DFT results

According to r2SCAN+rVV10, Ag2MnSnSe4 (Pmn21) has an electric field gradient V<sub>zz</sub> at Sn of 1.68 ×10²¹ V/m² and an EFG asymmetry (Sn) of 0.30.
According to r2SCAN+U, CoV<sub>2</sub>O<sub>6</sub>·4H<sub>2</sub>O (C2/c, no. 15) has an electric field gradient V<sub>zz</sub> at Co of 9.53 ×10²¹ V/m², an EFG asymmetry (Co) of 0.65, an absolute value of eQV_zz/h at the cobalt nucleus of 96.7 MHz, a highest ν<sub>NQR</sub>(Co) of 19.8 MHz, an electric field gradient V<sub>zz</sub> at V of -3.80 ×10²¹ V/m² and an EFG asymmetry (V) of 0.06.
According to r2SCAN+rVV10, C16H21NOTi (P-1) has an electric field gradient V<sub>zz</sub> at N of 6.16 ×10²¹ V/m², an EFG asymmetry (N) of 0.37, an absolute value of eQV_zz/h at the nitrogen nucleus of 3.04 MHz, a highest ν<sub>NQR</sub>(N) of 2.56 MHz, an electric field gradient V<sub>zz</sub> at Ti of 6.86 ×10²¹ V/m² and an EFG asymmetry (Ti) of 0.30.
According to DFT (r2SCAN), VWRhPt (Pmmm, no. 47) has an electric field gradient V<sub>zz</sub> at Rh of -1.74 ×10²¹ V/m² and an EFG asymmetry (Rh) of 0.43.
According to DFT (r2SCAN), Cd<sub>7</sub>(HPO<sub>4</sub>)<sub>2</sub>(PO<sub>4</sub>)<sub>2</sub>(SeO<sub>3</sub>)<sub>2</sub> (P2<sub>1</sub>/c, no. 14) has an electric field gradient V<sub>zz</sub> at H of 2.71 ×10²¹ V/m², an EFG asymmetry (H) of 0.11, an absolute value of eQV_zz/h at the hydrogen nucleus of 0.187 MHz, a highest ν<sub>NQR</sub>(H) of 0.146 MHz, an electric field gradient V<sub>zz</sub> at Se of -35.3 ×10²¹ V/m² and an EFG asymmetry (Se) of 0.13.
At the DFT (r2SCAN) level, EuZr<sub>4</sub>(PO<sub>4</sub>)<sub>6</sub> (R-3, no. 148) shows an electric field gradient V<sub>zz</sub> at Eu of -25.3 ×10²¹ V/m², an EFG asymmetry (Eu) of 0.00, an absolute value of eQV_zz/h at the europium nucleus of 552 MHz, a highest ν<sub>NQR</sub>(Eu) of 166 MHz, an electric field gradient V<sub>zz</sub> at P of 0.84 ×10²¹ V/m² and an EFG asymmetry (P) of 0.78.
According to r2SCAN+rVV10, ordered Cs<sub>0.25</sub>Rb<sub>0.75</sub>I (Cmmm, no. 65) has an electric field gradient V<sub>zz</sub> at Cs of 0.82 ×10²¹ V/m², an EFG asymmetry (Cs) of 0.88, an absolute value of eQV_zz/h at the cesium nucleus of 0.068 MHz and a highest ν<sub>NQR</sub>(Cs) of 0.013 MHz.
According to DFT (r2SCAN), Ag<sub>2</sub>Au<sub>8</sub>Ga (C2/m, no. 12) has an electric field gradient V<sub>zz</sub> at Ag of -0.75 ×10²¹ V/m², an EFG asymmetry (Ag) of 0.92, an electric field gradient V<sub>zz</sub> at Ga of -2.34 ×10²¹ V/m², an EFG asymmetry (Ga) of 0.10, an absolute value of eQV_zz/h at the gallium nucleus of 9.69 MHz and a highest ν<sub>NQR</sub>(Ga) of 4.85 MHz.
According to DFT (r2SCAN), ZrW2O8 (Pmn21) has an electric field gradient V<sub>zz</sub> at Zr of 1.22 ×10²¹ V/m², an EFG asymmetry (Zr) of 0.11, an absolute value of eQV_zz/h at the zirconium nucleus of 5.21 MHz and a highest ν<sub>NQR</sub>(Zr) of 1.56 MHz.
At the DFT (r2SCAN) level, Ca<sub>2</sub>Ag<sub>6</sub>In (P-3m1, no. 164) shows an electric field gradient V<sub>zz</sub> at Ca of 0.30 ×10²¹ V/m², an EFG asymmetry (Ca) of 0.00, an absolute value of eQV_zz/h at the calcium nucleus of 0.293 MHz, a highest ν<sub>NQR</sub>(Ca) of 0.063 MHz, an electric field gradient V<sub>zz</sub> at Ag of 4.77 ×10²¹ V/m² and an EFG asymmetry (Ag) of 0.83.
At the r2SCAN+rVV10 level, orthorhombic PdSe2 (Pbca) shows an electric field gradient V<sub>zz</sub> at Se of 36.9 ×10²¹ V/m² and an EFG asymmetry (Se) of 0.46.
According to r2SCAN+rVV10, rubidium hydrogen sulfide (R3m, no. 160) has an electric field gradient V<sub>zz</sub> at Rb of 1.54 ×10²¹ V/m², an EFG asymmetry (Rb) of 0.00, an absolute value of eQV_zz/h at the rubidium nucleus of 4.99 MHz, a highest ν<sub>NQR</sub>(Rb) of 2.49 MHz, an electric field gradient V<sub>zz</sub> at H of 2.30 ×10²¹ V/m² and an EFG asymmetry (H) of 0.00.
According to r2SCAN+U, PbMgNiO<sub>4</sub> (Imma, no. 74) has an electric field gradient V<sub>zz</sub> at Ni of -0.29 ×10²¹ V/m², an EFG asymmetry (Ni) of 0.26, an absolute value of eQV_zz/h at the nickel nucleus of 1.13 MHz and a highest ν<sub>NQR</sub>(Ni) of 0.573 MHz.
At the r2SCAN+rVV10 level, Rb<sub>3</sub>Y<sub>2</sub>ScSe<sub>6</sub> (C2/m, no. 12) shows an electric field gradient V<sub>zz</sub> at Y of 1.58 ×10²¹ V/m², an EFG asymmetry (Y) of 0.06, an electric field gradient V<sub>zz</sub> at Sc of 0.162 ×10²¹ V/m², an EFG asymmetry (Sc) of 0.46, an absolute value of eQV_zz/h at the scandium nucleus of 0.864 MHz and a highest ν<sub>NQR</sub>(Sc) of 0.181 MHz.
At the DFT (r2SCAN) level, Y2MgIr (P4/mmm) shows an electric field gradient V<sub>zz</sub> at Y of 2.20 ×10²¹ V/m², an EFG asymmetry (Y) of 0.00, an electric field gradient V<sub>zz</sub> at Mg of 0.43 ×10²¹ V/m², an EFG asymmetry (Mg) of 0.00, an absolute value of eQV_zz/h at the magnesium nucleus of 2.06 MHz and a highest ν<sub>NQR</sub>(Mg) of 0.617 MHz.
According to DFT (r2SCAN), TiCu<sub>6</sub>Zn<sub>5</sub> (Cmmm, no. 65) has an electric field gradient V<sub>zz</sub> at Ti of -1.72 ×10²¹ V/m², an EFG asymmetry (Ti) of 0.52, an absolute value of eQV_zz/h at the titanium nucleus of 10.2 MHz and a highest ν<sub>NQR</sub>(Ti) of 2.13 MHz.